DFT results

Compound, Symmetry, Theory, Average distance from the Se site to its first coordination shell [Å]
vanadium selenide VSe4, C2/c, r2SCAN+D3(BJ), 2.310
hafnium zirconium selenide HfZrSe4, Pc, PBEsol, 2.717
Sb2Se3, C2/m, PBE+D3(BJ), 2.858
niobium selenide Nb2Se5, P2/m, PBEsol, 2.527
tantalum vanadium selenide TaVSe5, Pm, PBE, 2.511
indium gallium aluminum selenide In2GaAlSe6, Cm, PBEsol, 2.813
zirconium titanium selenide ZrTiSe4, P2_1/m, PBEsol, 2.668
BiSbSe3, P2_1/m, PBE+D3(BJ), 2.931